Calculations on aqueous [Ti(C2O4)(OH)2(H2O)2] (distorted octahedral, singlet, ligand bound by 2 carboxyl O; ligand, in any protonation state: oxalate) with ωB97M-V/SMD//B3LYP-D4 with no outer waters yield a highest occupied molecular orbital (HOMO) energy of -10.193 eV, a LUMO eigenvalue (state may have diffuse character) of -0.048 eV, a solvation free energy (continuum model) of -218.6 kJ/mol and a dipole moment of 19.65 D.
Calculations on the gas-phase dissociation SiHMe → SiH + CH3 with ωB97M-V//ωB97X-D3(BJ) (remark: not checked against measurements) yield a bond dissociation energy D_0 of 3.19 eV.
Calculations on the etch step *CoBr + *Br → CoBr2(g) (the Co is an adatom, and takes Br from the terrace) on Co(0001) with 4.8 Br per nm² on its terrace (0.84 nm² cell) with RPBE//r2SCAN+rVV10 (remark: not checked against measurements) yield an energy of reaction forming the adsorbed product, lowest-energy structure found of -0.05 eV.
With r2SCAN, we obtain for a Ga atom (bonded to 4 O; 3.43 Å from the defect) at interstitial H (charge +1; as a hydroxyl; nearest metals Ga at 2.5 Å, Ga at 2.6 Å, Ga at 2.9 Å, Ga at 3.0 Å and Ga at 3.3 Å) in Ga2O3 in the amorphous phase (remark: not checked against measurements; a learned potential made the glass; without the cell's charged background, about 0.2 eV higher per unit of positive charge; with the core hole its sign may differ) a Ga 1s BE shift (initial state only) vs. mean Ga BE of the defect-free film of 0.08 eV and a change in the atom's initial-state Ga 1s binding energy on introducing the defect of 0.04 eV.
With ωB97M-V/SMD//B3LYP-D4, we obtain for the second intermediate in the aqueous cleavage of the Zn-O bond of Zn(OH)(H2O)2-OIn(OH)2(H2O) (a cluster model of an oxide of In, Ga, Zn or Sn, such as IGZO or ITO) by oxalic acid (3 further explicit waters, etchant at 1 mol/L, a path on which the metal first binds the new group; at this point: with the bond whole and a new group other than water on the metal) a Zn(central)–O(leaving) Wiberg index of 0.16, a net atomic charge of the zinc centre from intrinsic atomic orbitals of 1.57 e and an IAO atomic charge on the departing O atom of -1.02 e.
With harmonic transition-state theory on rev-vdW-DF2, we obtain for the N2H4 + O → NH2NH + OH reaction with all species adsorbed on Mo(110) (remark: this method missed its lab check on barriers; the barrier may be too low, as DFT didn't follow the whole path) a log10 of the forward reaction rate per site in s⁻¹ at unit coverages and 200 °C of 6.7, a log10 of the forward reaction rate per site in s⁻¹ at unit coverages and 300 °C of 7.7, a log10 of the forward reaction rate per site in s⁻¹ at unit coverages and 400 °C of 8.5 and a log10 of the reverse reaction rate per site in s⁻¹ at unit coverages and 300 °C of 6.6.
Calculations on the reaction Y* + BF3(g) → [1 B in Y's place]* + YF3(g) at a top Y atom (originally bonded to 5 O) on clean Y2O3(111) slab with the bixbyite structure (periodic surface cell, 1.94 nm² in area) with ωB97M-V//r2SCAN+rVV10 (remark: not checked against measurements) yield a ΔE_rxn of the conversion of 2.66 eV.
Calculations on the reaction O-H* + Ti(OiPr)4 → O-Ti(OiPr)3* + iPrOH (first ligand exchange) on hydroxylated monoclinic HfO2(-111), with 2.3 terminal OH and 2.3 bridging OH per nm² (1.31 nm² cell) with RPBE//r2SCAN+rVV10 (remark: r2SCAN+rVV10 missed its lab check on barriers) yield a surface reaction barrier from the adsorbed reactant, E_act of 0.70 eV, an ETS − E(separated reactants) of 1.11 eV and a reverse activation energy from the adsorbed products of 0.17 eV.